Relaxed structures from a DFT study of the reaction Ti(CH3)Cl3* → TiCl3* + CH3* on Al-terminated Al3Ti(110) precovered with 5.7 C2H5 per nm²

They can include metastable forms and reference structures, such as a clean host or a free molecule. Learned potentials proposed many of the starting structures, and made any amorphous part.

A slab (Al66C16H40Ti18), relaxed in rev-vdW-DF2 with the first 48 atoms held:
140
Lattice="10.842 0 0 -2.7105 12.9145 0 0 0 27.5" pbc="T T F"
Al 1.355 2.152 6
Al 4.066 2.152 6
Al 6.776 2.152 6
Al 9.487 2.152 6
Al -1.355 6.457 6
Al 1.355 6.457 6
Al 4.066 6.457 6
Al 6.776 6.457 6
Al -1.355 10.762 6
Al 1.355 10.762 6
Al 4.066 10.762 6
Al 6.776 10.762 6
Al 0 0 7.355
Ti 2.711 0 7.355
Al 5.421 0 7.355
Ti 8.132 0 7.355
Ti 0 4.305 7.355
Al 2.71 4.305 7.355
Ti 5.421 4.305 7.355
Al 8.132 4.305 7.355
Al 0 8.61 7.355
Ti 2.711 8.61 7.355
Al 5.421 8.61 7.355
Ti 8.131 8.61 7.355
Al 1.355 2.152 8.71
Al 4.066 2.152 8.71
Al 6.776 2.152 8.71
Al 9.487 2.152 8.71
Al -1.355 6.457 8.71
Al 1.355 6.457 8.71
Al 4.066 6.457 8.71
Al 6.776 6.457 8.71
Al -1.355 10.762 8.71
Al 1.355 10.762 8.71
Al 4.066 10.762 8.71
Al 6.776 10.762 8.71
Ti 0 0 10.066
Al 2.711 0 10.066
Ti 5.421 0 10.066
Al 8.132 0 10.066
Al 0 4.305 10.066
Ti 2.71 4.305 10.066
Al 5.421 4.305 10.066
Ti 8.132 4.305 10.066
Ti 0 8.61 10.066
Al 2.711 8.61 10.066
Ti 5.421 8.61 10.066
Al 8.131 8.61 10.066
Al 1.346 2.153 11.344
Al 9.479 2.169 11.332
Al 4.072 6.468 11.3
Al -1.357 10.763 11.279
Al 6.756 6.439 11.41
Al 9.484 6.439 11.438
Al 4.064 10.784 11.44
Al 6.793 10.77 11.437
Al 4.06 2.167 11.461
Al 6.767 2.159 11.463
Al 1.383 6.423 11.489
Al 1.335 10.756 11.483
Ti 2.676 0.01 12.722
Ti 8.156 0.025 12.724
Ti 0.002 4.28 12.724
Ti 2.706 8.632 12.735
Ti 8.131 8.572 12.729
Ti 5.418 4.321 12.821
Al 2.713 4.279 12.922
Al 8.142 4.302 12.885
Al 8.127 12.883 12.888
Al 5.41 0.001 13.019
Al 0.008 8.486 13.023
Al 5.427 8.728 12.998
Al 3.973 6.577 13.839
Al -1.328 10.736 13.838
Al 9.534 2.139 13.937
Al 1.33 2.138 13.959
Al 6.744 6.537 14.068
Al 6.838 10.83 14.204
Al 4.02 2.132 14.287
Al 6.813 2.122 14.299
Al 9.447 6.451 14.287
Al 1.328 10.694 14.289
Al 4.083 10.814 14.275
Al 1.369 6.393 14.371
H 5.476 4.392 15.073
C 5.992 5.299 15.515
H 2.528 4.831 15.938
H 6.897 4.863 15.965
H 8.548 2.515 16.14
H -0.261 8.638 16.134
H 8.634 10.267 16.123
C 7.694 10.854 16.088
H -2.238 12.846 16.134
C 7.566 1.988 16.213
H 0.803 4.703 16.199
C 1.633 5.432 16.173
H 4.224 6.445 16.195
H 7.835 0.916 16.252
C 3.721 2.299 16.293
C 9.188 6.239 16.302
C 0.815 10.533 16.26
C 4.294 10.957 16.3
H 2.775 2.848 16.441
H 8.807 5.209 16.424
H 7.395 7.52 16.488
H 1.451 8.466 16.512
H -0.071 11.154 16.468
H 5.199 11.538 16.531
H 2.815 0.352 16.65
C 5.084 5.876 16.601
H 4.51 2.94 16.714
H 5.182 8.995 16.686
C 0.569 9.096 16.695
H 6.996 10.24 16.686
H 3.454 11.576 16.655
C 7.916 12.222 16.732
H -0.655 6.226 16.754
H 3.423 9.016 16.809
H 6.979 12.79 16.827
H 4.568 0.36 16.863
H 1.63 10.978 16.852
C 3.656 0.958 17.018
C 8.309 7.249 17.045
C 4.327 9.607 17.017
H 4.653 5.092 17.246
H 5.63 6.582 17.241
H 8.844 8.192 17.219
C 6.93 2.392 17.548
C 1.81 6.075 17.549
H 6.616 3.446 17.567
H 2.603 6.837 17.566
H -2.489 12.132 17.741
H 6.051 1.777 17.778
H 0.324 9.018 17.769
H 0.894 6.564 17.908
H 7.989 6.87 18.032
H 3.522 1.077 18.108
H 4.405 9.717 18.114
H 2.081 5.311 18.3
H 7.648 2.252 18.375
